DFT results

Task: estimate the PW91 result for γ-Ge3N4 (Fd-3m).
Answer: energy relative to the P63/m structure 71.51 meV/atom

Task: estimate the SevenNet-l3i5+D3(BJ) (machine-learned potential) result for willemite-II Si$_3$N$_4$.
Answer: energy relative to the P63/m structure 68.37 meV/atom